| Crystal | Space group | Method | Result |
|---|---|---|---|
| Y4SnBiSe2 | #10 | r2SCAN+rVV10 | per-atom electron population of the occupied Bi(6s) states 1.6; EF-referenced center of mass of the occupied Bi 6s partial DOS -11.38 eV; per-atom electron population of the occupied Bi(6p) states 3.8; EF-referenced center of mass of the occupied Bi 6p partial DOS -2.73 eV; per-atom electron population of the occupied Se(4p) states 4.7; EF-referenced center of mass of the occupied Se 4p partial DOS -4.85 eV |
| TaNb6W | #123 | r2SCAN meta-GGA | average interband contribution to Im(ε) in the 800–2500 nm range 13 |
| CuGeSbO5 | #15 | r2SCAN meta-GGA | calculated band gap 0.07 eV |
| Ti4FeRu3 | #47 | r2SCAN meta-GGA | partial DOS of Ti 3d states at EF per eV and Ti atom 0.25; partial DOS of Fe 3d states at EF per eV and Fe atom 0.25; partial DOS of Ru 4d states at EF per eV and Ru atom 0.10 |